When TaGaCaSrO₆ [I4̄, #82] (+3.6% isotropic strain within the (001) plane) is calculated with DFT (r2SCAN), the strain energy per atom is 24.45 meV/atom and the avg. in-plane stress (+ = tension) is 8.785 GPa. We ran PBE+D3(BJ) on a freestanding sheet of tin(IV) sulfide (biaxially strained in plane by +3%) and found that its strain energy per atom is 17.97 meV/atom and its average in-plane stress (tensile positive) is 2.375 N/m.